Calculated properties

Rb$_{4}$HgPu$_{3}$S$_{8}$ (R$\bar{3}$m, no. 166) was studied in HSE, where its theoretical band gap in one spin channel equals 2.12 eV. CoPtO$_{4}$ (Fdd2, no. 43) was studied in HSE, where its theoretical band gap in one spin channel equals 2.45 eV.